First-principles data

With r2SCAN+rVV10, we obtain for rhombohedral CrF6 (R-3) a dNN(Cr–F) of 1.73 Å.